First-principles data

With HSE06, we obtain for the Al-Ga pair (Al_Si–Ga_Si) in c-Si (total spin moment of 0 μB in the 0 charge state and 1 μB in the -1 charge state) (remark: such values missed their lab check) a relaxation energy in charge state 0, from the equilibrium geometry of charge state -1 of 0.21 eV, a mean number of phonons emitted (Huang–Rhys factor) on relaxing in charge state 0 from the charge -1 geometry of 11, an effective phonon energy at charge 0, 0/-1 configuration coordinate of 19 meV, a relaxation energy in charge state -1, from the equilibrium geometry of charge state 0 of 0.32 eV, a mean number of phonons emitted (Huang–Rhys factor) on relaxing in charge state -1 from the charge 0 geometry of 11 and an effective phonon energy at charge -1, 0/-1 configuration coordinate of 29 meV.
Calculations on an O interstitial in monoclinic ZrO₂ (P2₁/c, monoclinic) (total spin moment of 0 μB in the 0 charge state and 1 μB in the -1 charge state) with HISS (remark: a lower electronic state was found; one charge is never the lowest (negative U); from an extrapolated curve; such values missed their lab check) yield a relaxation energy in charge state -1, from the equilibrium geometry of charge state 0 of 4.28 eV.
With r2SCAN, we obtain for Au on the Hf site in ordered Hf₀.₅Zr₀.₅O₂ (Pc, monoclinic) (total spin moment of 0 μB in the -3 charge state and 1 μB in the -4 charge state) (remark: it has rearranged away from the named sites; one charge is never the lowest (negative U); from an extrapolated curve; such values missed their lab check) a relaxation energy in charge state -4, from the equilibrium geometry of charge state -3 of 1.65 eV and a mean number of phonons emitted (Huang–Rhys factor) on relaxing in charge state -4 from the charge -3 geometry of 86.
With HSE06, we obtain for the Mg-vacancy pair (Mg_Al–V_O) in sapphire (Al₂O₃) (total spin moment of 1 μB in the 0 charge state and 0 μB in the -1 charge state) (remark: such values missed their lab check) a relaxation energy in charge state 0, from the equilibrium geometry of charge state -1 of 1.64 eV, a mean number of phonons emitted (Huang–Rhys factor) on relaxing in charge state 0 from the charge -1 geometry of 25, an effective phonon energy at charge 0, 0/-1 configuration coordinate of 58 meV, a relaxation energy in charge state -1, from the equilibrium geometry of charge state 0 of 1.59 eV, a mean number of phonons emitted (Huang–Rhys factor) on relaxing in charge state -1 from the charge 0 geometry of 24 and an effective phonon energy at charge -1, 0/-1 configuration coordinate of 58 meV.